Calculated properties

compound, space group, theory, net magnetic moment μ [μB per atom]
CuPdTiY, No. 216, WC, 0.23